Computed values

When the gas-phase reaction SeH(SH) → Se + H2S is calculated with transition-state theory on ωB97M-V//PBE0-D3(BJ) (remark: not checked against measurements; the saddle lies below the separated products; the products need a change of spin), the decadic logarithm of k∞ in s⁻¹ at a temperature of 200 °C is -5.0, the decadic logarithm of k∞ in s⁻¹ at a temperature of 300 °C is -1.9 and the decadic logarithm of k∞ in s⁻¹ at a temperature of 400 °C is 0.4.